Calculated properties

When orthorhombic Ca2NiGe3 in Fmmm is calculated with r²SCAN, the stiffness coefficient c11 is 170 GPa, the stiffness coefficient c12 is 25.0 GPa, the stiffness coefficient c13 is 55.6 GPa, the stiffness coefficient c22 is 87.1 GPa, the stiffness coefficient c23 is 24.7 GPa and the stiffness coefficient c33 is 171 GPa. When tetragonal ZrInSn2 in P4/mmm is calculated with r²SCAN, the volume-normalised absorption cross-section of a small spherical particle in water over 400–700 nm is 13 μm²/μm³ and the volume-normalised absorption cross-section of a small spherical particle in water over 700–1350 nm is 3.6 μm²/μm³.